DFT results

| Formula | Case | Functional | Remark | Adsorbate-induced shift in the spin moment of the FM slab [μB per molecule] |
|---|---|---|---|---|
| bare Co(0001) | ordered monolayer of the alcohol C10H5F17O (R-OH → RO* + ½ H2, R = 1H,1H,2H,2H-perfluorodecyl), 2.72 molecules per nm², 1 per cell | BEEF-vdW on rev-vdW-DF2 geometries | not checked against measurements; uncertain by about 0.2 μB | 0.1 |
| bare (111)-oriented nickel surface | ordered monolayer of the carboxylic acid C13H10O2 (R-COOH → RCOO* + ½ H2, R = biphenyl-4-yl), 3.85 molecules per nm², 2 per cell | rev-vdW-DF2 | not checked against measurements; uncertain by about 0.2 μB | 0.1 |